AlN(10-10), with one F on each top Al and one H on each top N, band of the antisymmetric Al-N stretch of NH bonded to three Al (7 modes per cell), 0.9 nm² cell
functional: rev-vdW-DF2
intensity-weighted average harmonic wavenumber: 643 1/cm

α-cristobalite SiO2(101) with 4.9 single silanols per nm², band of the rock of CH2 bonded to C and N (mixed with the rock of CH3 bonded to C; one mode per cell) at the reacting site before the step O-Hf(NEtMe)(OH)2* + H2O → O-Hf(OH)3* + HNEtMe (earlier: Hf(NEtMe)4 binds at O-H and loses NEtMe as HNEtMe, then H2O replaces the grafted group's NEtMe with OH, releasing HNEtMe (twice)), 1.6 nm² cell
functional: GGA-PBEsol
remark: such values missed their lab check in r2SCAN+rVV10
vibrational frequency in the harmonic approximation: 762 1/cm